## ZrGaSe (P4/nmm, no. 129)
PET-OMat-S (machine-learned potential) results
formation enthalpy: -0.95 eV per atom

## MgZn3S2Te2 (Amm2, no. 38)
PBEsol results
formation enthalpy: -0.67 eV per atom

## OsSi4Sb4 (P1)
optB88-vdW results
remark: doubtful: it includes the strain energy of another functional's geometry
formation enthalpy: 0.11 eV per atom

## K2HgSiS3Se (Cm, no. 8)
MACE-MPA-0 (machine-learned potential) results
formation enthalpy: -0.78 eV per atom

## ZnHfPtPd (F-43m, no. 216)
r2SCAN results
formation enthalpy: -0.84 eV per atom

## MgLaAgSi2 (I-4m2, no. 119)
mBEEF results
formation enthalpy: -0.49 eV per atom

## Au6TeSe6 (R-3m, no. 166)
HSE06 results
formation enthalpy: 0.13 eV per atom

## β-zinc pyrophosphate (C2/m, no. 12)
WC results
remark: doubtful: it includes the strain energy of another functional's geometry
formation enthalpy: -1.97 eV per atom
observed: Zn2P2O7 (C2/c): formation enthalpy = -600 kcal/mol (single crystal, 298.15 K)

## NaLaSe2 (R-3m, no. 166)
r2SCAN results
formation enthalpy: -2.03 eV per atom

## GaAlAsSb (P3m1)
r²SCAN+D4 results
formation enthalpy: -0.35 eV per atom

## Sr2SeTe (P4/mmm, no. 123)
PET-MAD-S 1.6 (machine-learned potential) results
formation enthalpy: -2.20 eV per atom

## Nb3W3AlSn (R3, no. 146)
PET-OMAD-S (machine-learned potential) results
formation enthalpy: -0.03 eV per atom

## RbNa2AgS2 (Pnnm, no. 58)
PBEsol results
formation enthalpy: -0.83 eV per atom

## Cd4ZnSTe4 (R3m)
PBEsol+D3 results
formation enthalpy: -0.31 eV per atom

## TaNi4Al5 (P4/mmm, no. 123)
r2SCAN results
formation enthalpy: -0.61 eV per atom

## NbVIr2O8 (Immm)
r2SCAN results
formation enthalpy: -1.85 eV per atom